Simulation summary

At the ωB97X-D3(BJ) level, gaseous Co(CO)(NO)(CNMe)⁻ (doublet, anion of: carbonyl(methyl isocyanide)(nitrosyl)cobalt) shows a Hirshfeld charge q(Co) of -0.09 e, a sum of Hirshfeld atomic charges over the CO ligand of -0.22 e, a Hirshfeld charge on the nitrosyl ligand of -0.38 e, a Hirshfeld charge on the methyl isocyanide ligand of -0.31 e, a Hirshfeld spin on Co of -1.01 and a Hirshfeld spin population on the carbonyl ligand of 0.21. At the ωB97X-D3(BJ) level, gaseous CoH (name: cobalt monohydride) shows a Hirshfeld charge q(Co) of 0.12 e, a Hirshfeld charge q(H) of -0.12 e, a Hirshfeld spin on Co of 2.00 and a Hirshfeld spin on H of 0.00. According to ωB97X-D3(BJ), gaseous CoOCl (name: chlorooxocobalt) has a Hirshfeld charge q(Co) of 0.57 e, a Hirshfeld charge q(O) of -0.29 e, a Hirshfeld charge q(Cl) of -0.28 e, a Hirshfeld spin on Co of 2.90, a Hirshfeld spin on O of 1.00 and a Hirshfeld spin on Cl of 0.10. According to ωB97X-D3(BJ), gaseous CoCl2Br⁻ (quartet, anion of: bromodichlorocobalt) has a Hirshfeld charge q(Co) of 0.24 e, a Hirshfeld charge q(Cl) per atom of -0.41 e, a Hirshfeld charge q(Br) of -0.42 e, a Hirshfeld spin on Co of 2.69, a Hirshfeld spin on each Cl of 0.10 and a Hirshfeld spin on Br of 0.10.